Calculated properties

crystal & symmetry & system & lab value & method & remark & surface energy γ [J m⁻²] \\
\hline
ZnSnAsP(010) surface & Cc & 8.1 Å film & - & PBEsol & - & 0.7 \\
K$_2$PtC$_2$(11-20) surface & P-3m1 & 12.7 Å film & - & MACE-MPA-0 (machine-learned potential) & - & 0.3 \\
ordered Cd$_{0.8}$Hg$_{0.2}$Te(11-20) surface & R3m & 4.6 Å film & - & PW91 & doubtful: it includes the strain energy of another functional's geometry & 0.2 \\
L11 CuNi(11-20) surface & - & 6.2 Å film & - & LDA & - & 2.6 \\
InBP$_2$(11-20) surface & R3m & 3.7 Å film & - & revPBE+D3(BJ) & doubtful: it includes the strain energy of another functional's geometry & 0.5 \\
TiMoCoAu(110) surface & P4mm & 6.7 Å film & - & SevenNet-l3i5 (machine-learned potential) & - & 1.6 \\
NaLiY2Se4 & C2/m & (010) surface, 6.1 Å film & - & MACE-MPA-0 (machine-learned potential) & - & 0.8 \\
In2AlP3 & P-3m1 & (10-10) surface, 9.9 Å film & - & PET-OMAD-S (machine-learned potential) & - & 0.8 \\
full-Heusler MnNi$_2$Ge(110) surface & - & 4.1 Å film & - & CHGNet 0.3.0 (machine-learned potential) & - & 0.9 \\
ZnSiO$_3$(100) surface & C2/m & 11.8 Å film & - & r2SCAN & doubtful: it includes the strain energy of another functional's geometry & 1.9 \\
Re(0001) surface & P6$_3$/mmc & 11.2 Å film & - & WC & - & 3.0 \\
ordered Hf$_{0.5}$Zr$_{0.5}$O$_2$(010) surface & P2$_1$/m & 7.2 Å film & - & PBE & - & 0.9 \\
K$_2$S(111) surface & Fm-3m & 8.5 Å film & - & TPSS & doubtful: it includes the strain energy of another functional's geometry & 0.2 \\
Al$_2$Ru(110) surface & Fm-3m & 10.2 Å film & - & LDA & - & 1.7 \\
ordered Ga$_{0.5}$Al$_{0.5}$As(100) surface & C2 & 8.1 Å film & - & LDA & doubtful: it includes the strain energy of another functional's geometry & 0.8 \\
TiO$_2$(10-11) surface & P6$_2$22 & 3.9 Å film & TiO2 (rutile, P42/mnm): mean surface energy 2.2 J/m² (surface enthalpy) & PBE & doubtful: it includes the strain energy of another functional's geometry & 0.5 \\
C54 TiSi$_2$(001) surface & Fddd & 8.6 Å film & - & PET-MAD-S 1.6 (machine-learned potential) & - & 2.0 \\
Si$_2$C(001) surface & Fd-3m & 4.0 Å film & - & non-SCC DFTB (tight binding) & - & 0.5 \\
TiSnO$_4$(100) surface & I-4m2 & 5.8 Å film & - & rigid-ion Morse (force field) & - & 1.6 \\
ThGe$_2$(100) surface & Cmmm & 4.0 Å film & - & r2SCAN & - & 1.1 \\
ZrN(10-10) surface & P6$_3$/mmc & 5.5 Å film & - & PBEsol & - & 1.7 \\
ordered Sc$_{0.5}$Al$_{0.5}$N(11-20) surface & R-3m & 9.2 Å film & - & PBE & - & 2.5 \\
Ruddlesden-Popper Ba$_2$ZrS$_4$(100) surface & - & 4.9 Å film & - & PBEsol & - & 0.4 \\
Ga3AlN4 & C2/m & (010) surface, 7.5 Å film & - & PET-OMat-S (machine-learned potential) & - & 2.0 \\
CrB-type BaPb & Cmcm & (001) surface, 12.0 Å film & - & PBEsol & - & 0.5 \\
Pt$_2$Si(100) surface & I4/mmm & 7.9 Å film & - & LDA & doubtful: it includes the strain energy of another functional's geometry & 2.0 \\
CuO(101) surface & P4$_2$/mmc & 7.7 Å film & - & PBEsol & doubtful: it includes the strain energy of another functional's geometry & 1.1 \\
ZrTiNbN$_3$(010) surface & Imm2 & 8.8 Å film & - & PBEsol & - & 1.5 \\
face-centered cubic Pd(001) surface & - & 13.7 Å film & Pd (fcc, Fm-3m): mean surface energy 2.1 J/m² & r2SCAN+SOC & - & 1.7 \\
Ag2CuSn & P21/m & (010) surface, 9.1 Å film & - & PET-OMAD-S (machine-learned potential) & - & 0.9 \\
YScInN$_3$(100) surface & C2/m & 4.9 Å film & - & r2SCAN & doubtful: it includes the strain energy of another functional's geometry & 2.8 \\
BaCu$_2$As$_2$(100) surface & I4/mmm & 10.5 Å film & - & PBEsol & - & 0.9 \\